Computed values

r²SCAN+rVV10 gives a surface Si atom (bonded to 3 N, and to O of the adsorbate; 0.2 Å below the adsorbate-free surface's top heavy atom) beside intact adsorbed Ti(OiPr)4 on bare β-Si3N4(0001) (coverage 0.67 per nm²) (remark: the surface is metastable, as it has a lower form) a minimum Si–N bond length of 1.63 angstrom, a length of the longest silicon–nitrogen bond of 1.79 angstrom and a d(Si–O_ads) of 1.73 angstrom. r²SCAN+rVV10 gives a Si atom (in C6H18N3Si; bonded to 3 N, and to Ta of the surface) of reacted SiH(NMe2)3 (split into C6H18N3Si (on Ta) and H (on Ta)) on adsorbate-free Ta(110) (adsorbate coverage of 0.81 per nm²) (remark: other products may be lower) a minimum Si–N bond length of 1.73 angstrom, a length of the longest silicon–nitrogen bond of 1.87 angstrom, an adsorbate–surface Si–Ta bond length of 2.66 angstrom and a vertical distance above the highest heavy atom of the adsorbate-free surface of 2.4 angstrom.